Simulation summary

Compound; Case; Theory; Remark; Energy of the same dissociation (from the separated reactants to its lowest product found, which may be bonded otherwise than in the equation) [eV]
bare Si0.5Ge0.5(100), with buckled dimers (p(2×2)); etch step CCl4(g) → CCl2 (near the surface, with no covalent bond to it) + Cl (on 1 Ge) + Cl (on 1 Si) (CCl4 breaking its C-Cl bond), 1.22 nm² cell; HSE06-D3(BJ)//r2SCAN+rVV10; "not checked against measurements; one random arrangement of the alloy"; -3.67